Calculated properties

Task: estimate the SevenNet-0 (machine-learned potential) result for GaScCuC₂ (space group P4̄m2, tetragonal) (remark: without LO-TO splitting).
Answer: maximum zone-center phonon frequency (no LO-TO splitting) 516 cm^-1